compound & method & remark & reaction energy relative to isolated adsorbed species, without coadsorbate interactions [eV] \\
\hline
reaction Mo(N(CH3)2)2* + O* → Mo(CH3NCH2)(N(CH3)2)* + OH* on Mo(321) & rev-vdW-DF2 & this method puts whole depositions too far uphill & -0.12 \\